DFT results

Q: What does r²SCAN give for BaPt4Sn12 (Im-3, no. 204)?
A: The interband ε_2 at 0.5 eV is 162, the interband ε_2 at 0.75 eV is 87, the interband ε_2 at 1 eV is 48, the interband ε_2 at 1.25 eV is 25, the interband ε_2 at 1.5 eV is 16 and the interband ε_2 at 2 eV is 18.

Task: estimate the r²SCAN result for MgCu4ZnAl2 (P4/mmm).
Answer: interband ε_2 at 3 eV 19 and interband ε_2 at 5 eV 5.4